* hafnium orthosilicate (HfSiO4) in I4_1/amd, no. 141, N_{O} defect, charge 0, spin 1/2, about Cs symmetry, nucleus: Hf with 7 O at 2.11 to 2.31 Å and 1 N at 2.27 Å, 2.27 Å from the atom with the most spin: r2SCAN on HSE06 geometries (remark: the isotropic part lacks core polarization) A_iso(¹⁷⁷Hf) -18.0 MHz, axial part (A∥ − A_iso)/2 of the ¹⁷⁷Hf hyperfine tensor -0.63 MHz